DFT results

| compound | case | method | remark | result |
|---|---|---|---|---|
| clean (110) surface of NiAl | N atom (bonded to N and C, and to Al of the surface) of intact adsorbed benzotriazole, surface coverage 1.08 nm⁻² | r²SCAN ΔSCF on r²SCAN+rVV10 geometries | its lab check passed, but had no case like this | N 1s binding energy (referenced to the Fermi level, calibrated to one measured line) 399.53 eV |
| α-cristobalite SiO2 (101) with silanol number αOH = 4.9 nm⁻² (single silanols) | N atom (in Cl3H3MoN2; bonded to 2 H and N; donating an H bond to O) of the adsorbed product of the step O-MoCl4* + N2H4 → O-MoCl3(NHNH2)* + HCl (earlier: MoCl5 binds at O-H and loses Cl as HCl), surface coverage 0.61 nm⁻² | r²SCAN ΔSCF on r²SCAN+rVV10 geometries | its lab check passed, but had no case like this; the product may have lower forms | EB(N 1s) (adsorbate-free surface E_vac = 0, calibrated to one experimental line) 405.88 eV |
| clean m-HfO2(-111) | N atom (in C3H8N; bonded to 2 C, and to Hf of the surface) of the adsorbed product of the step Hf(NEtMe)4 → Hf(NEtMe)3* + NEtMe*, surface coverage 0.76 nm⁻² | r²SCAN ΔSCF on r²SCAN+rVV10 geometries | its lab check passed, but had no case like this; the product may have lower forms | EB(N 1s) (adsorbate-free surface E_vac = 0, calibrated to one experimental line) 401.95 eV |
| clean (10-10) surface of AlN | surface N atom (bonded to H and 3 Al; level with the adsorbate-free surface's top heavy atom) beside reacted H2S (split into SH (on Al) and H (on N)), surface coverage 1.08 nm⁻² | HSE06 ΔSCF on r²SCAN+rVV10 geometries | its lab check passed, but had no case like this; other products may be lower | EB(N 1s) (adsorbate-free surface E_vac = 0, calibrated to one experimental line) 402.31 eV; ΔEB(N 1s) relative to the substrate line 1.18 eV |
| bare a-InGaZnO4 | N atom (bonded to 3 Si, and to Zn of the surface) of intact adsorbed trisilylamine, surface coverage 0.86 nm⁻² | PBEsol ΔSCF on r²SCAN+rVV10 geometries | its lab check passed, but had no case like this; one small patch, and a learned potential made the glass; at best metastable, as a reacted form is lower | EB(N 1s) (adsorbate-free surface E_vac = 0, calibrated to one experimental line) 403.66 eV |
| p(2×2) asymmetric-dimer reconstruction of clean Si(100) | N atom (bonded to 2 H and N, and to Si of the surface) of intact adsorbed N2H4, surface coverage 0.85 nm⁻² | HSE06 ΔSCF on r²SCAN+rVV10 geometries | at best metastable, as a reacted form is lower | EB(N 1s) (adsorbate-free surface E_vac = 0, calibrated to one experimental line) 407.13 eV |
| bare TiN(100) | N atom (bonded to H, C and N) of intact adsorbed benzotriazole, coverage 0.86 per nm² | RPBE ΔSCF on r²SCAN+rVV10 geometries | its lab check passed, but had no case like this | N 1s binding energy (referenced to the Fermi level, calibrated to one measured line) 401.13 eV; ΔEB(N 1s) relative to the substrate line 3.92 eV |
| Ir(111), with a quarter layer of O in fcc hollows (2×2) | N atom (bonded to 3 F, and to Ir of the surface) of intact adsorbed NF3, coverage 0.98 per nm² | r²SCAN ΔSCF on r²SCAN+rVV10 geometries | its lab check passed, but had no case like this; at best metastable, as a reacted form is lower | N 1s binding energy (referenced to the Fermi level, calibrated to one measured line) 405.25 eV |
| pristine ruthenium (0001) substrate | N atom (in C8H24N4Ta; bonded to 2 C and Ta; N-C 1.44 to 1.46 Å, N-Ta 2.05 Å) of reacted Ta(NMe2)5 (split into C8H24N4Ta (on Ru) and C2H6N (on Ru)), surface coverage 0.99 nm⁻² | RPBE ΔSCF on r²SCAN+rVV10 geometries | its lab check passed, but had no case like this; other products may be lower | N 1s binding energy (referenced to the Fermi level, calibrated to one measured line) 398.01 eV |
| (0001)-oriented β-Si3N4 with surface concentrations of 6.0 × 10¹⁴ NH2/cm² and 6.0 × 10¹⁴ NH/cm² | N atom (in C6H18HfN3; bonded to 2 H and Hf; accepting an H bond from N) of the adsorbed product of the step N-Hf(NEtMe)3* + NH3 → N-Hf(NH2)(NEtMe)2* + HNEtMe (earlier: Hf(NEtMe)4 binds at N-H and loses NEtMe as HNEtMe), surface coverage 0.67 nm⁻² | PBEsol ΔSCF on r²SCAN+rVV10 geometries | its lab check passed, but had no case like this; the product may have lower forms | EB(N 1s) (adsorbate-free surface E_vac = 0, calibrated to one experimental line) 401.30 eV; ΔEB(N 1s) relative to the substrate line 0.75 eV |
| distorted, bare (100) slab of cubic TaN | surface N atom (bonded to 5 Ta, and to Hf of the adsorbate; 0.5 Å below the adsorbate-free surface's top heavy atom) beside intact adsorbed HfCl4, surface coverage 0.65 nm⁻² | r²SCAN ΔSCF on r²SCAN+rVV10 geometries | its lab check passed, but had no case like this; the thin slab distorts; the surface is metastable, as it has a lower form; the slab is probably too thin, so it may be 0.4 eV off | N 1s binding energy (referenced to the Fermi level, calibrated to one measured line) 398.31 eV; ΔEB(N 1s) relative to the substrate line -0.11 eV; initial-state component of the N 1s binding energy shift with respect to the substrate line -0.18 eV; N 1s final-state shift vs. the substrate line 0.07 eV |
| clean (10-10) surface of GaN | surface N atom (bonded to H and 3 Ga; level with the adsorbate-free surface's top heavy atom) beside reacted H2S (split into SH (on Ga) and H (on N)), surface coverage 1.01 nm⁻² | PBEsol ΔSCF on r²SCAN+rVV10 geometries | its lab check passed, but had no case like this; other products may be lower | EB(N 1s) (adsorbate-free surface E_vac = 0, calibrated to one experimental line) 402.91 eV; ΔEB(N 1s) relative to the substrate line 0.83 eV |
| Mo(110) with half a monolayer of O adsorbed at three-fold hollows in a (2×1) pattern | N atom (in C6H18N3Ti; bonded to 2 C and Ti, and to Mo of the surface) of the adsorbed product of the step Ti(NMe2)4 → Ti(NMe2)3* + NMe2*, surface coverage 0.89 nm⁻² | PBEsol ΔSCF on r²SCAN+rVV10 geometries | its lab check passed, but had no case like this; the product may have lower forms | N 1s binding energy (referenced to the Fermi level, calibrated to one measured line) 398.34 eV |